Simulation summary

| Crystal | Space group | System | Method | Remark | Result | observed |
|---|---|---|---|---|---|---|
| cubic TaCo₄Cu | F-43m, no. 216 | +4.5% biaxial strain parallel to (001) | PBEsol | - | density 11.04 g/cm3; average nearest-neighbor distance 2.407 angstrom; shortest Ta nearest-neighbour distance 2.644 angstrom; maximum distance from Ta to its first-shell neighbors 2.867 angstrom; ε_⊥ (normal to the (001) plane) -4.143 % | - |
| tetragonal MnFe₃Co₃Pt | P4mm, no. 99 | - | HSE06 | not the ground state; doubtful: it relaxed to a cell whose proportions differ from the given one's by over 8% | atomic volume 13.2 Å³/atom | - |
| rhombohedral ordered Sr₀.₅Ca₀.₅O | R-3m, no. 166 | - | r2SCANh | - | theoretical E_g^dir 4.960 eV | - |
| KBiN2 | Fd-3m | on the lattice of KTaN2 | r²SCAN | - | optical reflectivity at a wavelength of 589 nm 25.39 %; refractive index at 589 nm 2.450; extinction coefficient k at 589 nm 1.110; refractive index at 193 nm 1.920; extinction coefficient k at 193 nm 1.014 | - |
| cubic Ti₃Sn | Pm-3m, no. 221 | +2.4% biaxial strain parallel to (110) | r2SCAN+SOC | - | DOS near E_F (about ±0.2 eV) 1.278 states/eV per atom; avg. Fermi velocity v_F 1.792 10⁵ m/s; total energy per atom referenced to zero strain 15.66 meV atom⁻¹; half-trace of the in-plane stress tensor (compression negative) 5.642 GPa | - |
| TiCl3 | - | sheet | r²SCAN | - | largest atomic spin magnetic moment 0.884 μ_B | - |
| rhombohedral Nb₆Au₇ | R-3m, no. 166 | - | HSE06 | - | DOS near E_F (about ±0.4 eV) 0.813 states/eV per atom | - |
| NbAg3 | P4/nmm | - | PBEsol | - | atomic volume 16.8 Å³/atom | - |
| Ti4PtS10 | C2/m | +3% biaxial strain in the (001) plane, other dimensions held | GFN1-xTB (tight binding) | - | theoretical band gap E_g 0.34 eV | - |
| hexagonal Ti₃VC₂P₂ | P-6m2, no. 187 | P-6m2 chemical order, 15% hetero-pairs | rev-vdW-DF2 | doubtful: it includes the strain energy of another functional's geometry | relative energy vs. P3m1 ordering 4.047 meV atom⁻¹ | - |
| tetragonal ScRhSnAl₄ | P4/mmm, no. 123 | - | SevenNet-l3i5 (machine-learned potential) | - | atomic volume 18.2 Å³/atom | - |
| AlB2-type TiB₂ | P6/mmm, no. 191 | +3.38% shear deformation between [1-100] and [11-20] | HLE17 | - | theoretical band gap E_g 0.00 eV | unstrained TiB2 (P6/mmm): band gap = 0 eV (a metal, no gap) |